DFT results

## monoclinic Ag₃Cu₃Sn₂ (Pm)
LDA results
remark: doubtful: it includes the strain energy of another functional's geometry
ΔEf: 0.09 eV per atom

## tetragonal BaMg₄Si₃ (P4/mmm)
PBE results
remark: doubtful: it includes the strain energy of another functional's geometry
ΔEf: -0.31 eV per atom

## monoclinic Sn₂GeSiO₈ (P2)
RPBE+D3 results
remark: doubtful: it includes the strain energy of another functional's geometry
ΔEf: -1.76 eV per atom

## InGa2PAs2 (P3m1)
PBE results
ΔEf: -0.29 eV per atom

## Ru7Ni (P4/mmm)
LDA results
ΔEf: 0.51 eV per atom

## 2H-AuAlO2 (P63/mmc)
PBEsol+D3 results
ΔEf: -2.01 eV per atom

## A15 Zr₃Sn (Pm3̄n)
PBEsol results
ΔEf: -0.42 eV per atom

## tetragonal Li₂SrNb₂O₇ (I4/mmm)
PBEsol results
ΔEf: -2.79 eV per atom